Computed values

According to r2SCAN ΔSCF, the Sc-Mg pair (Sc(Al)–Mg(Al)) in wurtzite AlN (charge -1, atom: Sc with 4 N at 2.00 to 2.09 Å, part of the defect) (remark: such values missed their lab check, which had only other elements) has a Sc 2p core-level binding energy shift relative to substitutional Sc on the Al site in charge state 0 of -0.66 eV, an initial-state Sc 2p binding-energy shift with respect to the Sc_Al defect with charge 0 of -0.66 eV and a Sc 2p XPS shift due to final-state effects (referenced to scandium substituting for aluminum in the 0 charge state) of 0.00 eV.
According to DD-PBE0 on HSE06 geometries, the Ag interstitial in α-Al2O3 [R-3c] (charge +2, spin 1/2, about Ci symmetry, nucleus: Al with 6 O at 1.79 to 2.10 Å, 2.3 Å from the atom with the most spin, mean of 2 alike) (remark: the isotropic part lacks core polarization) has a ²⁷Al Fermi contact coupling A_iso of -12.8 MHz and an axial part b of the aluminum-27 hyperfine interaction (A∥ = A_iso + 2b) of -0.34 MHz.
According to r2SCAN, an In atom (bonded to 5 O; to 4 O without the defect; 3.17 Å from the defect) at an O vacancy (charge +2; the missing O was bonded to 2 In and 1 Zn; nearest metals In at 2.1 Å, Zn at 2.4 Å, In at 3.0 Å, Zn at 3.0 Å and In at 3.2 Å) in amorphous In-Zn oxide (In:Zn = 2:1) (remark: such values missed their lab check, which had only other elements; a learned potential made the glass; includes a lasting rearrangement of the glass) has a ¹¹⁵In quadrupole coupling C_Q (eQV_zz/h) of -281 MHz and an EFG tensor asymmetry of 0.82.
At the r2SCAN level, an O atom (bonded to 1 In, 2 Ga and 1 Zn; 2.70 Å from the defect) at an O vacancy (charge 0; the missing O was bonded to 1 In, 1 Ga and 1 Zn; nearest metals Ga at 1.7 Å, Zn at 1.7 Å, In at 2.9 Å, Ga at 3.1 Å and Ga at 3.2 Å) in a-InGaZnO (In:Ga:Zn = 1:2:1) (remark: such values missed their lab check; a learned potential made the glass; includes a lasting rearrangement of the glass) shows an oxygen-17 quadrupolar coupling C_Q of 2.51 MHz and an EFG tensor asymmetry of 0.74.
According to RPBE, Cl diffusion along the coincidence interface of Mo(110) with Ru(0001) (matched at 15:16 surface cells, rotated by 24.7°, Ru strained by 3% and 0.9%) (remark: the same calculation in r2SCAN missed its lab check; an idealized interface) has a solute segregation energy from the preferred site in bulk molybdenum (negative for binding) of -1.19 eV.
According to r2SCAN+rVV10, the reaction Ga(CH3)3(g) → Ga(CH3)2* + CH3* (dissociative adsorption; Ga(CH3)2 goes to the P atom and CH3 to the In atom) at two top atoms that face each other across a trough (bare In and bare P) on clean InP(110) surface (slab area 1.47 nm² per cell) has a Δμ_z per cell at the TS relative to the surface before reaction (z along the outward normal) of 0.18 e Å and a change in the cell's outward dipole with the products adsorbed, from the surface before the step of 0.25 e Å.
At the DD-PBE0 on HSE06 geometries level, the O-Si pair (O(i)–Si(Hf)) in HfZrO4 [Pc] (polar orthorhombic phase, Hf and Zr in alternate (001) planes, charge -1, spin 1/2, about C1 symmetry, nucleus: Zr with 8 O at 2.10 to 2.39 Å, 2.14 Å from the atom with the most spin) (remark: this charge is never the stable one) shows a N↑ − N↓ in the atom's Voronoi cell of -0.013 electrons.
According to r2SCAN, Ti substituting for Ni at the coincidence interface of NiAl(110) with Ru(0001) (substituting on the most compressed Ni site, one solute atom per 0.93 nm², matched at 8:15 surface cells, rotated by 30°, Ru strained by -0.2% and -2.2%) (remark: not checked against measurements; an idealized interface, with no sites tried inside the Ru) has an E_seg relative to a substitutional site in bulk NiAl (negative if bound) of -0.20 eV.
At the LAK on r2SCAN geometries level, a Zn atom (bonded to 4 O at 1.94 to 2.01 Å) in a-InGaZnO (In:Ga:Zn = 1:4:1) (defect-free, melt-quenched sample 8) (remark: such values missed their lab check; a learned potential made the glass) shows a zinc-67 quadrupolar coupling C_Q of 14.8 MHz.
At the harmonic transition-state theory on RPBE//rev-vdW-DF2 level, the Si2H6* + Cl* → SiH3SiH2* + HCl* step on Si-terminated MoSi2(112) (tetragonal phase) at 4.8 nm⁻² Cl precoverage (cell cross-section 1.24 nm^2) (remark: the surface itself rearranges; the layer rearranges into a higher form than its reference, and a lower one may exist) shows a log10 of the forward rate constant in site⁻¹ s⁻¹ at 200 °C and unit coverages of -1.6, a log10 of the forward rate constant in site⁻¹ s⁻¹ at 300 °C and unit coverages of 0.9, a log10 of the forward rate constant in site⁻¹ s⁻¹ at 400 °C and unit coverages of 2.7 and a common logarithm of the rate constant of the back reaction in s⁻¹ per site, at 300 °C and unit coverages of 6.4.
At the rev-vdW-DF2 level, an AbC AbC-stacked parallel MgCl2-on-PtS2 heterobilayer (sites labeled bottom to top, uppercase for anions and lowercase for cations, strained to the same lattice parameter) (remark: not checked against measurements) shows a valence-band maximum (VBM) vs. vacuum above the slab of -6.316 eV and a conduction-band minimum (CBM) measured from the upper-surface vacuum level of -4.602 eV.
According to r2SCAN, a Zn atom (bonded to 4 O; 3.79 Å from the defect) at two interstitial H from a split H2 (charge 0; as one H on metal and a hydroxyl; the metals nearest to either H are In at 1.9 Å, Zn at 2.4 Å, Zn at 2.4 Å, Zn at 2.5 Å and Zn at 2.5 Å) in a-InGaZnO (In:Ga:Zn = 2:1:2) (remark: not checked against measurements; a learned potential made the glass; with the core hole its sign may differ) has a ΔE_B(Zn 1s, initial state) with respect to the pristine-film Zn average of -0.15 eV and a Zn 1s binding energy shift in the initial-state approximation, relative to the same atom without the defect of 0.01 eV.